Simulation summary

weberite-type Na2Te2O7 was studied in DD-r²SCANH with spin-orbit coupling, where its DD-r2SCANH minimum direct gap minus fundamental gap equals 0.02 eV.

Pb3In3Tb2 (space group P4mm) was studied in r²SCAN+rVV10 (remark: 4f moments left out), where its net magnetization equals 0.00 μ_B/atom.

Within r²SCAN+rVV10, HgTmCsS3 (space group Cmcm) (remark: 4f moments left out) is found to have a net magnetization of 0.00 μ_B/atom.

Within r²SCAN, Co5Fe (space group P-62m) is found to have a maximum local moment m_max of 2.85 Bohr magnetons, a magnetization of 2.06 T, a magnitude of the spin polarisation P at the Fermi energy of 77 % and an energy gain of the FM state over the most stable alternative spin configuration of 137 meV per magnetic atom.